Computed values

A zirconium-for-tin substitution (site 2 of 2) in MoReSn2S8 [Pmm2] (sublattice concentration 1/4) was studied in PBE+D3(BJ), where its N(E) within ~0.4 eV of E_F equals 0.300 states/eV per atom.